Calculated properties

According to LAK on r2SCAN geometries, an In atom (bonded to 5 O; 3.61 Å from the defect) at an O vacancy (charge 0; the missing O was bonded to 1 In and 2 Ga; nearest metals In at 1.8 Å, Ga at 1.8 Å, Ga at 2.7 Å, Ga at 3.0 Å and In at 3.6 Å) in amorphous indium gallium oxide with an atomic In:Ga ratio of 2:1 (remark: such values missed their lab check, which had only other elements; a learned potential made the glass; the structure isn't a minimum in HSE06; it may ionize in a larger cell) has a quadrupole coupling C_Q of ¹¹⁵In of -321 MHz.
According to HSE06 on r2SCAN geometries, an In atom (neighbours O at 2.15, 2.16, 2.18, 2.23 and 2.45 Å; H at 1.82 Å; nearest metal Zn at 3.06 Å; 1.82 Å from the defect) at an O vacancy holding one H (charge -1; as H on metal; the missing O was bonded to 3 In; nearest metals In at 1.7 Å, In at 1.9 Å, In at 2.3 Å, Zn at 3.0 Å and In at 3.8 Å) in amorphous indium zinc oxide with an atomic In:Zn ratio of 5:1 (remark: such values missed their lab check, which had only other elements; a learned potential made the glass; it may ionize in a larger cell; metals trap two of the electrons, and in HSE06 such forms are almost never as stable as charge +1) has a quadrupole coupling C_Q of ¹¹⁵In of 179 MHz and a field-gradient asymmetry η of 0.61.